Calculated properties

tetragonal Sr₂IrPtSi₂ [P-4m2], under +5.4% shear between [100] and [001]
functional: BLYP
density of states within about 0.2 eV of the Fermi level: 0.391 states/eV per atom
energy relative to the unstrained cell: 5.702 meV/atom
shear stress: 1.314 GPa